VW (R-3m) / WC / density of states within about 0.2 eV of the Fermi level 1.115 states/eV per atom / mean Fermi velocity 4.497 10⁵ m/s
Ru (Im-3m) / GGA-PBE / density of states within about 0.2 eV of the Fermi level 1.993 states/eV per atom / mean Fermi velocity 3.616 10⁵ m/s
LiTi3O4 (Cmmm), 15 GPa / DFT-LDA / density of states within about 0.2 eV of the Fermi level 0.396 states/eV per atom
Ru2Ni (P-3m1) / rSCAN / density of states within about 0.2 eV of the Fermi level 1.371 states/eV per atom / mean Fermi velocity 3.778 10⁵ m/s
Zr3Co3Ge2Si (P-6) / GGA-PBEsol / density of states within about 0.2 eV of the Fermi level 0.721 states/eV per atom / spin polarisation near the Fermi level 4.67 % / largest spin moment on one atom 0.199 μB
Pt3Ni (Pm-3m), keeping the Fe3Ni lattice / GGA-PBE (remark: doubtful) / density of states within about 0.2 eV of the Fermi level 1.271 states/eV per atom
ZrTi3N4 (Pm-3m), [001] axis strained uniaxially by +1% / r²SCAN / density of states within about 0.2 eV of the Fermi level 0.411 states/eV per atom
CdSiSe2 (P-6m2) / LDA (VWN) (remark: doubtful) / density of states within about 0.2 eV of the Fermi level 0.084 states/eV per atom
Sn3Ge7 (Cm) / GGA-PBE / density of states within about 0.2 eV of the Fermi level 0.083 states/eV per atom
NbMoN2 (P-3m1) / PW91 / density of states within about 0.2 eV of the Fermi level 0.400 states/eV per atom
Ti2GaAl (Pmmm), -1% (001) biaxial strain / DFT-LDA / density of states within about 0.2 eV of the Fermi level 0.843 states/eV per atom
Hf3TiSe4Te4, two-dimensional (2D) nanosheet / rSCAN / density of states within about 0.2 eV of the Fermi level 0.176 states/eV per atom